Formula	Space group	Case	Method	Remark	Result	expt.
CsCrVCl6	P312, trigonal	Li_i× defect, 27 atoms/cell	hybrid DFT (HSE06)	doubtful	computed widest gap near the Fermi level 1.796 eV	-
CdGePAs	Cc, monoclinic	-	hybrid DFT (HSE06)	-	computed widest gap near the Fermi level 1.121 eV; computed gap between filled and empty levels 1.121 eV	-
Sr3Bi2S4Te2	R-3m, rhombohedral	-	HSE06+D3(BJ)	-	computed widest gap near the Fermi level 1.578 eV; computed gap between filled and empty levels 1.578 eV	-
Sc2InGaN4	R3m, rhombohedral	-	hybrid DFT (HSE06)	-	computed widest gap near the Fermi level 2.131 eV; computed gap between filled and empty levels 2.131 eV	-
Pb3CdSSe3	P1, triclinic	Cu_Cd defect, site fraction 1/4	rev-vdW-DF2	-	computed widest gap near the Fermi level 0.698 eV; computed gap between filled and empty levels 0.000 eV	-
chalcopyrite copper thiogallate	I-42d, tetragonal	Fe_Cu defect, site fraction 1/8	DFT-PBEsol	doubtful	computed widest gap near the Fermi level 0.420 eV	undoped CuGaS2 (chalcopyrite, I-42d): band gap = 2.5 eV (298 K, direct)
Sc2Ga3Al3N8	Pm, monoclinic	Al_Ga× defect (site 1 of 3), 32 atoms/cell	sX-LDA	-	computed widest gap near the Fermi level 3.798 eV; computed gap between filled and empty levels 3.798 eV	-
Zr4S7Se	P3m1, trigonal	-	PBEsol0	-	computed widest gap near the Fermi level 1.902 eV; computed gap between filled and empty levels 1.902 eV	-